crystal & symmetry & functional & result \\
\hline
C5H5N6NaO & P2_1/c & r2SCAN+rVV10 shifted to the HSE06 gap & principal refractive index at 589 nm (axis inclined 5° to c) 1.50; n(589 nm) nearly ⊥ bc 1.86; refractive index nb at 589 nm 2.01 \\
Dy2O14STe4 & P-1 & r2SCAN & effective hole mass along a direction 17° from the a axis 4.4 m_0; hole mass mh at 24° off the b-axis 7.3 m_0; effective mass of holes at 20° to the ab-plane normal 12 m_0 \\
KTlPuBr6 & P-31c & r2SCAN+U & unsigned on-site spin magnetic moment (Pu, w/ SOC) 3.83 μB; net spin moment with SOC 3.86 μB per formula unit \\
CaF6Se & R-3 & r2SCAN & distance to the convex hull 114 meV per atom; cohesive energy 3.84 eV atom⁻¹; calculated density 3.13 g/cc \\